Simulation summary

FeCo5 (space group P-3m1) | HSE06 | net magnetic moment μ: 2.16 Bohr magnetons per atom
Cr3Ru (space group P4/mmm), (110) surface, 4.0 Å film | PBEsol (remark: doubtful) | net magnetic moment μ: 0.27 Bohr magnetons per atom
B19 TiAu (space group Pmma), (100) surface, 9.2 Å film | HSE06 | net magnetic moment μ: 0.77 Bohr magnetons per atom
C14 Laves phase UNi2 | r2SCAN | net magnetic moment μ: 0.47 Bohr magnetons per atom [expt.: saturation moment per atom 0.0433 μB (Laves phase, 5 K, from approach to saturation fit)]
Br2 Cl4 Cs2 V1 (1 0 0) (space group I4/mmm, #139), thickness t = 11.0 Å | HSE12s | net magnetic moment μ: 0.11 Bohr magnetons per atom
I3 In1 Mn1, film, in (110) orientation,, around 8 Å in thickness, indices relative to the ordered structure's axes, outermost I exchanged for Cl | HSE06 | net magnetic moment μ: 1.00 Bohr magnetons per atom
Co1 Cu2 Ni1 (11-20) (space group P-6m2, #187), thickness t = 3.7 Å | PBEsol | net magnetic moment μ: 0.62 Bohr magnetons per atom
Ag1 Cs1 Se3 U1 (1 1 0) (space group Cmcm, #63), thickness t = 8.1 Å | r2SCAN | net magnetic moment μ: 0.33 Bohr magnetons per atom
Al1 Fe1 Mn1 Nb1 (1 1 0) (space group F-43m, #216), thickness t = 8.3 Å | TASK | net magnetic moment μ: 1.10 Bohr magnetons per atom
Mn1 P2 Rb2 S6 (0 1 0) (space group P2_1/c, #14), thickness t = 12.2 Å | HSE06 | net magnetic moment μ: 0.45 Bohr magnetons per atom
UAl3 (space group Pm-3m), (111) surface, 12.2 Å film | r2SCAN (remark: not the ground state; doubtful) | net magnetic moment μ: 0.67 Bohr magnetons per atom
Co1 Cr1 I1 Li1 O6 (space group R3, #146) | vdW-DF-cx | net magnetic moment μ: 0.30 Bohr magnetons per atom
Ir2 V1 (0 0 1) (space group I4_1/amd, #141), thickness t = 5.8 Å | PBEsol | net magnetic moment μ: 0.00 Bohr magnetons per atom
Al8 Fe1 Rh2, film, in (001) orientation,, with a thickness of about 11 Å, orientation given in the ordered crystal's own axes | HSE06 (remark: not the ground state) | net magnetic moment μ: 0.10 Bohr magnetons per atom
NiC4N2H8O4 (space group C2/m, #12), freestanding sheet, 2-layer stack | optPBE-vdW | net magnetic moment μ: 0.11 Bohr magnetons per atom
O6 Sn1 V2 (11-20) (space group P-31m, #162), thickness t = 9.7 Å | r2SCAN (remark: doubtful: the run may have ended in a false, metastable or unconverged electronic or spin state) | net magnetic moment μ: 0.11 Bohr magnetons per atom
Co1 Rh2 Ti2 Zr1 (space group I4mm, #107) | optB86b-vdW | net magnetic moment μ: 0.00 Bohr magnetons per atom
Co2 Ni4 Pd1 (11-20) (space group R-3m, #166), thickness t = 3.8 Å | PBEsol | net magnetic moment μ: 1.02 Bohr magnetons per atom
Cs1 Mo2 O8 V1 (10-10) (space group P-3m1, #164), thickness t = 9.8 Å | HSE06 | net magnetic moment μ: 0.17 Bohr magnetons per atom
La2FeAlC (space group P4/mmm) | LDA+SOC | net magnetic moment μ: 0.02 Bohr magnetons per atom
Co2 Ni3 (space group R-3m, #166) | PBEsol | net magnetic moment μ: 1.06 Bohr magnetons per atom
Na1 S2 Tb1 (11-20) (space group R-3m, #166), thickness t = 7.9 Å | PBEsol | net magnetic moment μ: 1.50 Bohr magnetons per atom
Fe1 Ge3 La1 (1 0 0) (space group I4mm, #107), thickness t = 4.3 Å | AM05 | net magnetic moment μ: 0.47 Bohr magnetons per atom
Ge1 Sb1 V1, film, in (100) orientation,, with a thickness of about 7 Å, orientation given in the ordered crystal's own axes | LDA | net magnetic moment μ: 0.24 Bohr magnetons per atom